TASK run on N on C's site near the interface of nitrided SiO2 on the polar faces of 4H-SiC, 3.8 Å into 4H-SiC from interface 1, Si face (0001) of 4H-SiC against nitrided SiO2 (remark: one site in one model; shallow levels aren't counted) finished: favoured charge state with the Fermi energy at the 4H-SiC VBM = 1 e, defect charge state with the Fermi level at the conduction band edge of 4H-SiC = -1 e